We ran HSE on boron replacing selenium (B_Se) in MgZn₇Se₈ in F4̄3m (ordered alloy, 16e, Zn×4 at 2.47 Å on average) and found that its distance from the B atom to its nearest neighbour, Se (charge +3) is 1.99 Å, its displacement of the B atom from the lattice site (charge +3) is 2.46 Å, its distance from the B atom to its nearest neighbour, Se (charge +1) is 2.07 Å, its displacement of the B atom from the lattice site (charge +1) is 1.21 Å, its distance from the B atom to its nearest neighbour, Zn (charge 0) is 2.05 Å and its displacement of the B atom from the lattice site (charge 0) is 0.55 Å. We ran r2SCAN+rVV10 on boron replacing lead (B_Pb) in rock salt PbSe and found that its distance from the B atom to its nearest neighbour, Se (charge +1) is 1.96 Å and its displacement of the B atom from the lattice site (charge +1) is 1.39 Å.